Simulation summary

monoclinic AlNbO4 (C2/m) by MACE-MPA-0 (machine-learned potential) -> volume 12.3 Å³ per atom